First-principles data

We ran PBE on TiSi2-type TiGe2(100) (thickness t = 5.1 Å) and found that its average nearest-neighbor distance ⟨dNN⟩ is 2.447 Å, its film thickness measured between the outermost atomic centers is 3.061 Å and its smallest interatomic separation is 2.372 Å.
When a two-dimensional (2D) nanosheet of InGaSSe (space group R3m, no. 160) (3L) is calculated with PBE+D3(BJ), the average nearest-neighbor distance ⟨dNN⟩ is 2.513 Å, the out-of-plane distance between the outermost atoms is 21.06 Å and the average layer spacing d_avg is 8.008 Å.
When the (010) surface of TaWMo (space group Fmm2) (4.5 Å film) is calculated with PBEsol, the average nearest-neighbor distance ⟨dNN⟩ is 2.599 Å, the film thickness measured between the outermost atomic centers is 2.313 Å and the smallest interatomic separation is 2.526 Å.
We ran PBEsol on the (010) surface of Y2HfGeO7 (space group Cm) (13.9 Å film) and found that its average nearest-neighbor distance ⟨dNN⟩ is 1.906 Å, its film thickness measured between the outermost atomic centers is 12.80 Å and its smallest interatomic separation is 1.739 Å.
We ran PBEsol on Ta2MoSi6(001) (space group C222, no. 21) (thickness t = 19.6 Å) and found that its average nearest-neighbor distance ⟨dNN⟩ is 2.543 Å, its film thickness measured between the outermost atomic centers is 17.47 Å and its smallest interatomic separation is 2.512 Å.
We ran r²SCAN on PdNi4(001) (space group C2/m, no. 12) (thickness t = 10.6 Å) and found that its average nearest-neighbor distance ⟨dNN⟩ is 2.437 Å, its film thickness measured between the outermost atomic centers is 9.596 Å and its smallest interatomic separation is 2.406 Å.
When a sheet of FeVS2Te2 (space group Cm) (1 layer) is calculated with PBE+D3(BJ), the average nearest-neighbor distance ⟨dNN⟩ is 2.393 Å, the out-of-plane distance between the outermost atoms is 3.237 Å, the unit-cell parameter a is 3.320 Å and the b is 5.616 Å.
When the (11-20) surface of VTiCN (space group R3m) (5.8 Å film) is calculated with LDA, the average nearest-neighbor distance ⟨dNN⟩ is 1.937 Å, the film thickness measured between the outermost atomic centers is 4.460 Å and the smallest interatomic separation is 1.862 Å.
When h-TiAl2(100) (thickness t = 5.9 Å) is calculated with PBEsol, the average nearest-neighbor distance ⟨dNN⟩ is 2.739 Å, the film thickness measured between the outermost atomic centers is 4.074 Å and the smallest interatomic separation is 2.713 Å.
We ran PBE on the (100) surface of SrNi2Ge2 (space group I4/mmm) (6.3 Å film) and found that its average nearest-neighbor distance ⟨dNN⟩ is 2.498 Å, its film thickness measured between the outermost atomic centers is 4.605 Å and its smallest interatomic separation is 2.268 Å.
When Si3CGe2(100) (space group Imm2, no. 44) (thickness t = 5.5 Å) is calculated with PBE, the average nearest-neighbor distance ⟨dNN⟩ is 2.069 Å, the film thickness measured between the outermost atomic centers is 4.593 Å and the smallest interatomic separation is 1.807 Å.
We ran PBE+D3(BJ) on a sheet of InS (space group C2/m) (2 layers) and found that its average nearest-neighbor distance ⟨dNN⟩ is 2.552 Å, its out-of-plane distance between the outermost atoms is 7.391 Å and its average layer spacing d_avg is 4.349 Å.
When the (100) surface of LaMnSi (space group P4/nmm) (8.0 Å film) is calculated with PBEsol, the average nearest-neighbor distance ⟨dNN⟩ is 2.481 Å, the film thickness measured between the outermost atomic centers is 6.052 Å and the smallest interatomic separation is 2.302 Å.
When GeSnSSe(11-20) (space group R3m, no. 160) (thickness t = 8.0 Å) is calculated with r²SCAN, the average nearest-neighbor distance ⟨dNN⟩ is 2.545 Å, the film thickness measured between the outermost atomic centers is 6.291 Å and the smallest interatomic separation is 2.499 Å.
We ran PBEsol on the (010) surface of TiTaSi4 (space group Amm2) (5.3 Å film) and found that its average nearest-neighbor distance ⟨dNN⟩ is 2.486 Å, its film thickness measured between the outermost atomic centers is 3.826 Å and its smallest interatomic separation is 2.386 Å.
When the (001) surface of ZrTiO4 (space group I41/a) (7.8 Å film) is calculated with PBEsol, the average nearest-neighbor distance ⟨dNN⟩ is 1.885 Å, the film thickness measured between the outermost atomic centers is 7.025 Å and the smallest interatomic separation is 1.845 Å.
We ran PBE+D3(BJ) on a two-dimensional (2D) nanosheet of InSbSeTe2 (space group R3m, no. 160) (2L) and found that its average nearest-neighbor distance ⟨dNN⟩ is 2.931 Å, its out-of-plane distance between the outermost atoms is 16.44 Å and its average layer spacing d_avg is 9.649 Å.
When TiN(110) (thickness t = 10.3 Å) is calculated with LDA, the average nearest-neighbor distance ⟨dNN⟩ is 2.030 Å, the film thickness measured between the outermost atomic centers is 8.791 Å and the smallest interatomic separation is 1.962 Å.
We ran PBEsol on AgCuPdSn(100) (space group Pmn21, no. 31) (thickness t = 9.0 Å) and found that its average nearest-neighbor distance ⟨dNN⟩ is 2.712 Å, its film thickness measured between the outermost atomic centers is 7.048 Å and its smallest interatomic separation is 2.673 Å.
When TiPdSi(110) (space group F-43m, no. 216) (thickness t = 6.2 Å) is calculated with PBEsol, the average nearest-neighbor distance ⟨dNN⟩ is 2.449 Å, the film thickness measured between the outermost atomic centers is 4.119 Å and the smallest interatomic separation is 2.420 Å.
We ran PBEsol on a (0001)-oriented film of Gd2O3 (thickness ≈ 12 Å, Se substituted for the outermost O) and found that its average nearest-neighbor distance ⟨dNN⟩ is 2.456 Å, its out-of-plane distance between the outermost atoms is 11.99 Å and its nearest-neighbor distance between a substituted site and the rest of the film is 2.696 Å.
When monoclinic GaAlO3(001) (thickness t = 22.0 Å) is calculated with LDA, the average nearest-neighbor distance ⟨dNN⟩ is 1.830 Å, the film thickness measured between the outermost atomic centers is 20.67 Å and the smallest interatomic separation is 1.800 Å.
When cubic Ti2C(001) (thickness t = 8.6 Å) is calculated with PBEsol, the average nearest-neighbor distance ⟨dNN⟩ is 2.068 Å, the film thickness measured between the outermost atomic centers is 6.548 Å and the smallest interatomic separation is 2.058 Å.
We ran PBEsol on a (010)-oriented surface of demicheleite-(I) (BiSI) (space group Pnma, no. 62) (thickness t = 4.2 Å) and found that its average nearest-neighbor distance ⟨dNN⟩ is 2.729 Å, its film thickness measured between the outermost atomic centers is 3.297 Å and its smallest interatomic separation is 2.523 Å.